Calculated properties

[PBEsol] Ru(0001) with hcp-site O at one-quarter-monolayer coverage in a (2×2) arrangement, band of the umbrella of CH3 bonded to O (one mode per cell) at the reacting site after the step MeOH → OMe* + H* (MeOH dissociates at a bond to H), in-plane cell area of 1.0 nm² (remark: not checked against measurements; the product may have lower forms): IIR per cell (E ⊥ surface) = 1.3 km/mol
[HSE06] Sb-for-Ge substitution at the (Ge2O)≡Ge• dangling-bond site near GeO2 on Ge(001), d_int = 0.8 Å (in Ge, from interface #1) (remark: one site in one model): integrated spin density in charge state 0 = 0.00 Bohr magnetons, Sb–O bond length, the shortest bond of the Sb atom, in charge state 0 = 1.940 angstrom, IAO atomic charge of Sb for the defect in charge state 0 = 0.82 e